First-principles data

1. Sr2Pd4AlSn3 [P-4m2]: r²SCAN bulk modulus 83 GPa
2. Sc2Cu3Au [P4mm]: r²SCAN bulk modulus 117 GPa